formula	symmetry	theory	computed VBM–CBM gap [eV]
HfZr3O8	C222	HSEsol	5.53